First-principles data

PtPd$_2$Al (No. 69) | r2SCAN meta-GGA | lattice constant a 7.596 Å | lattice constant b 7.688 Å | lattice constant c 8.018 Å
Cs$_2$BrClF$_2$ (No. 107) | r2SCAN meta-GGA | lattice constant a 4.266 Å | lattice constant c 19.81 Å
V$_4$HfTiO$_{10}$ (No. 38) | HSE06 hybrid DFT | lattice constant a 10.06 Å | lattice constant b 3.758 Å | lattice constant c 9.983 Å
Ta$_6$W$_5$Al (No. 12) | r2SCAN meta-GGA | lattice constant a 7.899 Å | lattice constant b 13.73 Å | lattice constant c 4.549 Å
Ti$_2$V$_2$GaS$_8$ (No. 44) | r2SCAN meta-GGA | lattice constant a 6.979 Å | lattice constant b 7.025 Å | lattice constant c 9.968 Å | density 3.559 g/cm³ | mean distance to the nearest neighbour 2.320 Å | shortest distance between two atoms 2.298 Å
Be$_2$Zn$_2$STe$_3$ (No. 115) | r2SCAN meta-GGA | lattice constant a 4.029 Å | lattice constant c 11.45 Å
Sc3In2AlN6 (Pmm2), Zr substituting for Sc (site 2 of 3), 1 in 12 | r2SCAN meta-GGA | lattice constant a 3.165 Å | lattice constant b 4.520 Å | lattice constant c 9.543 Å | mean distance from the doped site to its 6 nearest neighbours 2.219 Å | change in volume per atom 0.402 %
Nb$_4$AlC$_2$ (No. 63), Ga$_{\mathrm{Al}}$ center, substitution level 1/4 | r2SCAN meta-GGA | lattice constant a 3.292 Å | lattice constant b 10.58 Å | lattice constant c 11.27 Å | mean distance from the doped site to its 6 nearest neighbours 2.654 Å | change in volume per atom -0.159 %